Calculated properties

We ran r2SCAN with HSE06 band edges on a P-on-Si substitution in barylite-1O (BaBe₂Si₂O₇) (remark: further charges may be stable) and found that its (+1/−1) level relative to the valence band maximum is 5.91 eV and its (+1/−1) level's depth below the conduction band minimum is 1.73 eV.

We ran r2SCAN+rVV10 on the tetragonal LaScSb(103) surface (I4/mmm, #139) (terminated by half a layer of Sc over Sb) and found that its isotropic surface stress f (tensile positive) is 0.9 N/m.